DFT results

compound; space group; theory; volume [Å³/atom]
hexagonal HfMn6Ga6; P6/mmm, No. 191; PET-OMat-S (machine-learned potential); 14.2